Simulation summary

DFT (r2SCAN) run on TlCrF6 (R-3), neutral missing F atom (VF), 32-atom cell, from the pure elements finished: E_form = 3.86 eV
HSEsol run on Fe2Pd7 (Fmmm), (010) surface, 11.3 Å film finished: magnetization M = 1.06 μ_B/atom
PET-OMat-S+D3(BJ) (machine-learned potential) run on LuSBr (Pmmn), neutral missing S atom (VS), 24-atom cell, from the pure elements finished: E_form = 5.04 eV
DFT-PBEsol run on Cs2K4IBr5 (Cmmm) (remark: doubtful) finished: directionally averaged hole effective mass (harmonic mean) = 0.939 m_e
DFT (r2SCAN) run on Sr4Mg3 (P6/mmm) finished: density of states within about 0.4 eV of the Fermi energy = 1.037 states/eV per atom
DFT (r2SCAN) run on Ti3RhZn2 (P4mm) finished: unit cell dimension a = 3.142 Å, unit cell dimension c = 9.244 Å, mass density = 6.867 g/cm3, average nearest-neighbour interatomic distance = 2.671 Å, shortest interatomic contact = 2.593 Å
HSEsol run on PdNi2Au3Sn6 (P-3m1), (10-10) face, 3.6 Å film (remark: doubtful) finished: E_vac − E_F = 4.53 eV
DFT (r2SCAN) run on layered perovskite distrontium ruthenate (I4/mmm), (001) face, 12.7 Å film finished: average nearest-neighbour interatomic distance = 2.146 Å, geometric slab thickness excluding atomic radii = 10.53 Å, shortest interatomic contact = 1.926 Å
WC run on BaCa2Br6 (P-31m), (11-20) face, 3.7 Å film finished: CBM depth below vacuum = 2.38 eV
DFT-PBEsol run on Nb4Cu8Al3Ga (I4/mmm) finished: heat of formation = -0.11 eV/atom
hybrid DFT (HSE06) run on Pt2SSe2Te (P21), 2D slab, 2 layers finished: calculated VBM–CBM gap = 1.89 eV
DFT (r2SCAN) run on Ag2CdSnS4 (Pm), neutral missing Ag atom (VAg) (site 1 of 2), 32-atom cell finished: average outward relaxation of the first-neighbor shell around the defect = -0.139 Å, largest host-atom relaxation distance = 0.251 Å
DFT (r2SCAN) run on copper (Cu) (Fm-3m), substitutional As impurity (AsCu), 1 in 27 (remark: doubtful) finished: density of states within about 0.4 eV of the Fermi energy = 0.307 states/eV per atom
HISS run on Ti8AlSb2 (C2/m), (001) face, 12.7 Å film finished: calculated VBM–CBM gap = 0.00 eV
hybrid DFT (HSE06) run on FeB-type zirconium monogermanide, Ga substitutional on Ge (GaGe), 1 in 16 finished: density of states within about 0.4 eV of the Fermi energy = 0.270 states/eV per atom
r2SCAN+rVV10 run on CdGa4O7 (C2/c), Ni substitutional on Ga (NiGa) (site 2 of 2), 1 in 8 finished: substitution energy E_sub = 3.56 eV
DFT (r2SCAN) run on RuTlF6 (R-3m), (11-20) face, 7.7 Å film finished: ionisation energy = 8.36 eV
optB88-vdW run on MgHf2C (P63/mmc), neutral missing Hf atom (VHf), 32-atom cell finished: density of states within about 0.4 eV of the Fermi energy = 0.674 states/eV per atom
DFT-PBEsol run on GaAl7P8 (P3m1), neutral Al-on-P antisite defect (AlP) (site 3 of 8), 48-atom cell finished: calculated widest DOS gap near the Fermi level E_F = 0.612 eV
hybrid DFT (HSE06) run on CsKTl2Se4 (I422) finished: θ_D from elastic constants = 134.3 K
DFT-PBEsol run on Nb5Mo (Cmmm), (010) face, 20.5 Å film finished: average nearest-neighbour interatomic distance = 2.740 Å, geometric slab thickness excluding atomic radii = 18.10 Å, shortest interatomic contact = 2.673 Å
DFT-PBEsol run on CuRh2O4 (I41/amd), S substitutional on O (SO), 1 in 16 finished: density of states within about 0.4 eV of the Fermi energy = 0.858 states/eV per atom, total magnetization of the cell = 0.000 μ_B, largest atomic spin magnetic moment = 0.000 μ_B
DFT (r2SCAN) run on AuAlS2 (P42/m), (101) face, 16.7 Å film finished: average nearest-neighbour interatomic distance = 2.265 Å, geometric slab thickness excluding atomic radii = 16.32 Å, shortest interatomic contact = 2.113 Å
hybrid DFT (HSE06) run on Nb7Pt (R-3m), Au substitutional on Pt (AuPt), 1 in 4 finished: substitution energy E_sub = 1.57 eV